Compound, Case, Method, Remark, Vertical level above valence band of orthorhombic Hf0.5Zr0.5O2 (charge -1 to 0) [eV], Relaxation energy after the vertical transition (charge -1 to 0) [eV], Mass-weighted displacement ΔQ between the charge states (0/-1) [amu^½ Å]
interstitial hydrogen close to the interface of o-Hf0.5Zr0.5O2(100) with amorphous SiO2, "depth of 6.4 Å in amorphous SiO2 from interface 1, 1 O neighbor(s) in charge state +1, 1 Si neighbor(s) in charge state -1", HSE, "one site in one model; a metastable level; the H stays a proton, with its electrons on the stack's own atoms; its depth differs with its charge; this method missed its lab check; includes rebonding", 0.85, 2.95, 11.5